First-principles data

When Cl3HfN3Ti2 in No. 41 is calculated with r2SCAN+rVV10, the mass density is 4.19 g/cm3, the energy relative to competing phases is 28 meV/atom and the cohesive energy is 5.83 eV/atom.

We ran r2SCAN on GeMnO6Te in No. 102 and found that its mass density is 6.01 g/cm3, its energy relative to competing phases is 136 meV/atom, its cohesive energy is 4.44 eV/atom and its N(E_F) is 0.15 per eV per atom.

When HoPtSi in No. 62 is calculated with PBE, the mass density is 11.56 g/cm3, the energy relative to competing phases is -118 meV/atom and the N(E_F) is 0.44 per eV per atom.

We ran r2SCAN+rVV10 on ClGdSi in No. 164 and found that its mass density is 5.29 g/cm3, its energy relative to competing phases is 30 meV/atom, its cohesive energy is 5.05 eV/atom and its N(E_F) is 0.21 per eV per atom.

We ran r2SCAN on Ba2HfS4 in No. 139 and found that its mass density is 4.99 g/cm3, its energy relative to competing phases is -11 meV/atom and its cohesive energy is 5.42 eV/atom.

We ran r2SCAN+rVV10 on Ba2Br6Ra in No. 71 and found that its mass density is 4.71 g/cm3 and its cohesive energy is 4.19 eV/atom.

When CoMgSi in No. 91 (non-spin-polarized) is calculated with r2SCAN, the mass density is 4.66 g/cm3, the cohesive energy is 3.92 eV/atom and the N(E_F) is 0.691 per eV per atom.

We ran r2SCAN+rVV10 on CsMnO4P in No. 33 and found that its mass density is 3.90 g/cm3, its energy relative to competing phases is -31 meV/atom and its cohesive energy is 5.17 eV/atom.

We ran r2SCAN+U on O3RaV in No. 194 and found that its mass density is 7.42 g/cm3 and its energy relative to competing phases is 111 meV/atom.

When Al3Co4Cu2Hf3 in No. 156 is calculated with r2SCAN, the mass density is 9.60 g/cm3, the energy relative to competing phases is 37 meV/atom, the cohesive energy is 5.17 eV/atom and the N(E_F) is 0.36 per eV per atom.

When N3TaTh in No. 62 is calculated with r2SCAN+rVV10, the mass density is 11.61 g/cm3, the energy relative to competing phases is -196 meV/atom and the cohesive energy is 7.60 eV/atom.

When CsCuO2 in No. 63 is calculated with r2SCAN+U, the mass density is 4.33 g/cm3.

We ran r2SCAN on silica (SiO2) in No. 122 and found that its mass density is 2.36 g/cm3, its energy relative to competing phases is 26 meV/atom and its cohesive energy is 6.45 eV/atom. As measured, SiO2 (crystalline silica) has a density of 2.66 g/cm³. As measured, SiO2 (phase not stated) has a cohesive energy of 6.24 eV per atom (atomization enthalpy at 298 K, from measured heats, thermochemical cycle).

We ran PBE on NSnSr3 in No. 221 and found that its mass density is 4.52 g/cm3, its energy relative to competing phases is -27 meV/atom, its cohesive energy is 3.29 eV/atom and its N(E_F) is 0.93 per eV per atom.

When NiPdPt in No. 186 is calculated with PBE, the mass density is 13.99 g/cm3, the energy relative to competing phases is 84 meV/atom, the cohesive energy is 4.65 eV/atom and the N(E_F) is 1.94 per eV per atom.

When Sr3Ca9La6Os2 in P-6m2 is calculated with r2SCAN, the mass density is 3.64 g/cm3 and the cohesive energy is 3.24 eV/atom.

We ran r2SCAN on AsGe2PdSr in No. 107 and found that its mass density is 6.58 g/cm3, its cohesive energy is 3.92 eV/atom and its N(E_F) is 0.194 per eV per atom.

When KNiP in No. 129 is calculated with r2SCAN+rVV10, the mass density is 2.82 g/cm3, the cohesive energy is 3.62 eV/atom and the N(E_F) is 0.71 per eV per atom.

When LaMn2Si2 in I4/mmm is calculated with r2SCAN, the mass density is 5.48 g/cm3, the energy relative to competing phases is -80 meV/atom, the cohesive energy is 4.58 eV/atom and the N(E_F) is 0.58 per eV per atom.

When CsFeO4V in No. 82 is calculated with PBE, the mass density is 3.44 g/cm3, the energy relative to competing phases is 12 meV/atom, the cohesive energy is 5.36 eV/atom and the N(E_F) is 0.51 per eV per atom.

When MnP8V in No. 5 is calculated with r2SCAN+rVV10, the mass density is 3.87 g/cm3, the cohesive energy is 4.04 eV/atom and the N(E_F) is 0.248 per eV per atom.

We ran r2SCAN on α-mercurous molybdate and found that its mass density is 8.10 g/cm3, its energy relative to competing phases is -27 meV/atom and its cohesive energy is 3.92 eV/atom.

When Br6F6GeS2 in No. 147 is calculated with r2SCAN+D4, the mass density is 3.50 g/cm3 and the energy relative to competing phases is 107 meV/atom.

We ran r2SCAN+rVV10 on CdTe3Tl4 in No. 140 and found that its mass density is 8.95 g/cm3, its cohesive energy is 2.62 eV/atom and its N(E_F) is 0.05 per eV per atom.

When HoIr2Si2 in I4/mmm is calculated with PBE, the mass density is 12.19 g/cm3, the energy relative to competing phases is -94 meV/atom and the N(E_F) is 0.39 per eV per atom.

We ran r2SCAN on YRu2B2 in I4/mmm and found that its mass density is 7.05 g/cm3, its energy relative to competing phases is 63 meV/atom, its cohesive energy is 6.37 eV/atom and its N(E_F) is 0.37 per eV per atom.

We ran r2SCAN on Ca3HgTl in No. 140 and found that its mass density is 5.64 g/cm3, its energy relative to competing phases is 46 meV/atom, its cohesive energy is 2.22 eV/atom and its N(E_F) is 0.84 per eV per atom.

We ran r2SCAN+D4 on AsAuF8 in No. 2 and found that its mass density is 4.62 g/cm3 and its energy relative to competing phases is 10 meV/atom.

When InLuSe4Tl2 in No. 121 is calculated with r2SCAN+rVV10, the mass density is 7.51 g/cm3, the energy relative to competing phases is 109 meV/atom and the cohesive energy is 3.84 eV/atom.

We ran r2SCAN on F6TiZr in No. 225 and found that its mass density is 3.04 g/cm3, its energy relative to competing phases is 42 meV/atom and its cohesive energy is 5.67 eV/atom.

We ran r2SCAN on matlockite-type strontium fluorochloride and found that its mass density is 3.98 g/cm3, its energy relative to competing phases is -57 meV/atom and its cohesive energy is 4.91 eV/atom.

We ran r2SCAN on CsAgBr2 in Cmcm and found that its mass density is 4.84 g/cm3, its energy relative to competing phases is -1 meV/atom and its cohesive energy is 2.82 eV/atom.